DFT results

| Compound | System | Method | Remark | Effective correlation energy U_eff at charge state +1 [eV] | Effective correlation energy U_eff at charge state 0 [eV] |
|---|---|---|---|---|---|
| interstitial C near the interface of nitrided SiO2 on 4H-SiC(11-20) | 5.3 Å into the amorphous SiO2 from interface 2, bonded to 1 O + 1 Si at charge +2, bonded to 1 O + 2 Si at charge -1 | HSE | one site in one model; includes a wider rearrangement of the stack; this method missed its lab check | -0.57 | 3.55 |